Computed values

Task: estimate the HSE06 result for substitutional Zr on the La site in LaAu₃As₂ (space group P1̄) (1 in 4) (remark: doubtful: it includes the strain energy of another functional's geometry).
Answer: energy of substitution 2.77 eV